We ran r²SCAN+U+rVV10 on Tl2WOCl5 (I4mm) and found that its avg. Bader charge (Tl) is 0.81 e, its avg. Bader charge (W) is 2.46 e, its avg. Bader charge (O) is -0.91 e and its avg. Bader charge (Cl) is -0.63 e.
When Ba3LaZn4 (P4/mmm) is calculated with r²SCAN, the plasma frequency is 3.77 eV, the root mean square (RMS) electron velocity on the Fermi surface is 5.31 ×10⁵ m/s, the resistivity–mean free path product (ρλ) is 19.0 ×10⁻¹⁶ Ω m², the lowest free-carrier plasma energy is 2.73 eV, the max. plasma freq. is 4.20 eV and the ρ_0λ along the best axis is 15.4 ×10⁻¹⁶ Ω m².
When Ti3SeCl7 (No. 143) is calculated with r²SCAN+U+rVV10 shifted to the HSE06 gap, the computed absorption threshold measured from the band-gap energy is 0.07 eV, the direct optical absorption onset E_onset at 10 μm⁻¹ is 2.54 eV, the 589 nm absorption coefficient due to k-conserving transitions is 0.00 per μm and the ideal solar cell efficiency for a 0.5 μm thick absorber with direct absorption only is 11.5 %.
We ran r²SCAN on Mg2NiZn2 (No. 72) and found that its λ at the reflectance dip is 460 nm and its reflectivity at the dip wavelength is 66 %.
When Y4CoNi3 (No. 25) is calculated with r²SCAN, the elastic shear modulus is 23.2 GPa, the tensile modulus is 63.0 GPa, the Poisson's coefficient ν is 0.36, the density is 6.01 g cm⁻³, the bulk modulus of elasticity is 71.5 GPa and the elastic anisotropy (universal index) is 0.80.
When Nd3RuO7 (Amm2) is calculated with HSE (remark: 4f levels left out), the computed E_g (direct) is 2.62 eV.
When Ca4RuIn (No. 15) is calculated with r²SCAN, the imaginary part of the interband dielectric function at 0.5 eV is 41, the imaginary part of the interband dielectric function at 0.75 eV is 36, the imaginary part of the interband dielectric function at 1 eV is 36, the imaginary part of the interband dielectric function at 1.25 eV is 30, the imaginary part of the interband dielectric function at 1.5 eV is 22 and the imaginary part of the interband dielectric function at 2 eV is 14.
When Cu2AgAu2Al2 (No. 12) is calculated with r²SCAN, the mean atomic volume is 15 A^3/atom.